DFT results

- ScIrRu2 in P4/mmm, tetragonal: GGA-PBEsol (remark: without LO-TO splitting) highest phonon wavenumber at q = 0 (without LO–TO splitting) 273 cm^-1